Crystal & Symmetry & Case & Method & Remark & Result \\
\hline
Ca$_5$SeS$_3$Te & No. 8 & keeping the Sr$_5$SeS$_3$Te lattice & HSE06 & - & computed electronic band gap 3.29 eV \\
chromium diselenide & No. 205 & - & PBEsol & - & ΔH$_f$ -0.39 eV/atom \\
Zn$_2$Ga$_2$O$_5$ & No. 160 & - & PBEsol & - & directionally averaged hole effective mass (harmonic mean) 1.171 m₀; Hill-averaged shear modulus G$_H$ 51.05 GPa; E$_{VRH}$ 139.6 GPa; elastic constant C$_{11}$ 247.3 GPa; elastic constant C$_{12}$ 169.2 GPa \\
GaAl$_4$P$_4$Sb & No. 160 & - & PET-OMat-S (machine-learned potential) & - & lowest zone-center optical phonon frequency (negative if imaginary) 49.94 1/cm; directionally averaged lattice thermal conductivity κ$_L$ at room temperature 21.72 W/m·K; lattice contribution to the thermal conductivity normal to the c axis at room temperature 28.30 W/m·K; lattice contribution to the c-axis thermal conductivity at room temperature 8.543 W/m·K; Tr(κ$_L$)/3 at room temperature with zero isotopic mass variance 22.02 W/m·K \\
Hf$_2$PdSi$_2$ & No. 71 & at p = 1.5 GPa & HSE06 & - & lowest zone-center optical phonon frequency (negative if imaginary) 123.3 1/cm \\
In$_3$AlAsSb$_3$ & No. 6 & - & SOGGA & - & Hill-averaged shear modulus G$_H$ 22.36 GPa; E$_{VRH}$ 58.27 GPa; Poisson's ratio (Voigt–Reuss–Hill average) 0.303; Vickers hardness predicted by an empirical model 3.377 GPa; longitudinal sound velocity v$_l$ (polycrystalline) 3.828 km s⁻¹; speed of sound (shear waves, polycrystal) 2.036 km s⁻¹ \\
ordered Hf$_{0.75}$Zr$_{0.25}$S$_2$ & No. 6 & - & rVV10 & - & maximum zone-centre vibrational frequency of the computational cell 322.1 1/cm; E$_{mix}$ (ref. HfS$_2$ and ZrS$_2$, both R$\bar{3}$m) 0.441 meV per atom \\
Na2TiCrS4 & P2/m & - & PBEsol & doubtful & average DOS within approximately ±0.2 eV of the Fermi level 0.370 states/eV per atom; spin polarization near the Fermi level -67.46 %; Hill-averaged shear modulus G$_H$ 38.74 GPa; E$_{VRH}$ 96.19 GPa; max. atomic spin moment m$_s$ 2.536 μ_B; Poisson's ratio (Voigt–Reuss–Hill average) 0.241 \\
La$_2$Au$_2$Zn$_4$InGa & No. 21 & - & optB86b-vdW & doubtful: it includes the strain energy of another functional's geometry & E$_{mix}$ (ref. LaAuZn$_2$In and LaAuZn$_2$Ga, both I$\bar{4}$m2) -0.010 meV per atom \\
In$_3$AlAs$_2$Sb$_2$ & No. 35 & +1% uniaxial deformation along [010], cell otherwise fixed & r²SCAN & - & total energy per atom referenced to zero strain 0.904 meV per atom; applied uniaxial stress (σ > 0 for tension) 0.950 GPa \\
ZnLa$_3$O & No. 221 & keeping the MgLa$_3$O lattice & HSE12s & doubtful & average DOS within approximately ±0.2 eV of the Fermi level 0.604 states/eV per atom \\
K$_2$Mg$_3$GeP$_4$ & No. 21 & - & r²SCAN & - & electron effective mass m* 0.43 m₀ \\